Computed values

[DFT-r2SCAN] Ga incorporated on Ge or Si sites at the SiO2/Si0.75Ge0.25(001) heterojunction interface, 1.66×10¹⁴ per cm² (remark: a nearly equal site gives another shift; an idealized interface; this method failed its lab check): segregation energy from bulk Si0.75Ge0.25 = -0.06 eV
[r2SCAN with HSE06 band edges] BiRe gate on amorphous hafnium oxide (remark: a learned potential made the glass; doubtful): p-type barrier height = 3.556 eV
[r2SCAN with HSE06 band edges] YPd3/InAlP2 (001) metal-semiconductor junction (remark: this method failed its lab check): n-type barrier height = 1.14 eV, p-type barrier height = 1.09 eV
[dielectric-dependent PBE0] amorphous Ta0.8La0.2O2.3/indium arsenide gate stack (remark: a learned potential made the glass; this method failed its lab check): theoretical insulator band gap = 5.690 eV